First-principles data

At the DFT (r2SCAN) level, H_i in a-In-Ga-Zn-O (In:Ga:Zn = 4:1:1) (+1 charge, hydroxyl H on an O linked to In at 2.22, 2.28, 2.30 Å, next O at 1.66 Å from H) (remark: a learned potential made the glass; this method's wavenumbers just missed their lab check) shows a calculated harmonic O-H stretch frequency of 2898 cm⁻¹, a bond length d(O-H) of 1.007 Å and a QTAIM charge of H of 0.63 e. According to DFT (r2SCAN), interstitial H in amorphous In-Ga-Zn oxide (In:Ga:Zn = 10:1:1) (charge -1, as a hydroxyl whose O is bonded to In at 2.13 Å, In at 2.16 Å, with the next O 1.68 Å from H) (remark: a learned potential made the glass; this method's wavenumbers just missed their lab check) has a calculated harmonic O-H stretch frequency of 3294 cm⁻¹, a bond length d(O-H) of 0.986 Å and a QTAIM charge of H of 0.60 e. At the DFT (r2SCAN) level, H_i in a-In-Sn-Zn-O (In:Sn:Zn = 3:1:2) (q = -1, O–H group with O–Zn = 1.98, 2.01 Å, O–In = 2.24 Å, H···O = 1.5 Å to the next O) (remark: a learned potential made the glass; this method's wavenumbers just missed their lab check) shows a calculated harmonic O-H stretch frequency of 2611 cm⁻¹, a bond length d(O-H) of 1.020 Å and a QTAIM charge of H of 0.62 e. At the DFT (r2SCAN) level, hydrogen interstitial in a-InGaZnO$_{4}$ (total charge +1, hydroxyl with metal–O distances 1.96 Å (Ga), 2.12 Å (Zn), 2.40 Å (In), H lying 1.8 Å from the nearest other O) (remark: a learned potential made the glass; this method's wavenumbers just missed their lab check) shows a calculated harmonic O-H stretch frequency of 3152 cm⁻¹, a bond length d(O-H) of 0.996 Å and a QTAIM charge of H of 0.62 e. At the DFT (r2SCAN) level, H interstitial in amorphous Ga-Zn-O (Ga:Zn = 1:1) (+1 charge, hydroxyl H on an O linked to Zn at 1.98, 2.02, 2.06 Å, next O at 1.62 Å from H) (remark: a learned potential made the glass; this method's wavenumbers just missed their lab check) shows a calculated harmonic O-H stretch frequency of 2947 cm⁻¹, a bond length d(O-H) of 1.002 Å and a QTAIM charge of H of 0.61 e. At the DFT (r2SCAN) level, H_i in a-In-Ga-Zn-O (In:Ga:Zn = 2:3:1) (-1 charge, hydroxyl H on an O linked to In at 2.11, 2.46, 2.51 Å, next O at 2.03 Å from H) (remark: a learned potential made the glass; this method's wavenumbers just missed their lab check) shows a calculated harmonic O-H stretch frequency of 3524 cm⁻¹, a bond length d(O-H) of 0.977 Å and a QTAIM charge of H of 0.60 e. At the DFT (r2SCAN) level, interstitial H in amorphous In2O3 (charge -1, as a hydroxyl whose O is bonded to In at 2.16 Å, In at 2.22 Å, In at 2.53 Å, with the next O 1.57 Å from H) (remark: a learned potential made the glass; this method's wavenumbers just missed their lab check) shows a calculated harmonic O-H stretch frequency of 2877 cm⁻¹, a bond length d(O-H) of 1.006 Å and a QTAIM charge of H of 0.62 e. According to DFT (r2SCAN), H interstitial in amorphous Ga-Zn-O (Ga:Zn = 2:1) (charge -1, H bonded to an O whose Zn neighbours lie at 1.85 and 1.95 Å, next O at 1.63 Å from the H) (remark: a learned potential made the glass; this method's wavenumbers just missed their lab check) has a calculated harmonic O-H stretch frequency of 3187 cm⁻¹, a bond length d(O-H) of 0.988 Å and a QTAIM charge of H of 0.61 e. According to DFT (r2SCAN), H interstitial in amorphous In-Ga-O (In:Ga = 1:1) (charge -1, H bonded to an O whose Ga neighbours lie at 1.90 and 2.02 Å, next O at 2.19 Å from the H) (remark: a learned potential made the glass; this method's wavenumbers just missed their lab check) has a calculated harmonic O-H stretch frequency of 3599 cm⁻¹, a bond length d(O-H) of 0.975 Å and a QTAIM charge of H of 0.62 e. According to DFT (r2SCAN), H_i in a-In-Ga-Zn-O (In:Ga:Zn = 2:1:2) (charge +1, hydroxyl configuration, O coordinated to Zn at 1.99 Å and In at 2.07 Å, second-nearest O to H at 1.81 Å) (remark: a learned potential made the glass; this method's wavenumbers just missed their lab check) has a calculated harmonic O-H stretch frequency of 3375 cm⁻¹, a bond length d(O-H) of 0.981 Å and a QTAIM charge of H of 0.61 e. According to DFT (r2SCAN), H interstitial in amorphous In-Zn-O (In:Zn = 1:1) (charge state -1, H forms a hydroxyl on an O with one Zn (2.08 Å) and two In neighbours (2.25, 2.39 Å), nearest other O 1.64 Å from H) (remark: a learned potential made the glass; this method's wavenumbers just missed their lab check) has a calculated harmonic O-H stretch frequency of 2970 cm⁻¹, a bond length d(O-H) of 1.002 Å and a QTAIM charge of H of 0.60 e. At the DFT (r2SCAN) level, H_i in a-In-Ga-Zn-O (In:Ga:Zn = 5:1:3) (+1 charge, hydroxyl H on an O linked to In at 2.12, 2.25, 2.44 Å, next O at 1.46 Å from H) (remark: a learned potential made the glass; this method's wavenumbers just missed their lab check) shows a calculated harmonic O-H stretch frequency of 2246 cm⁻¹, a bond length d(O-H) of 1.042 Å and a QTAIM charge of H of 0.62 e.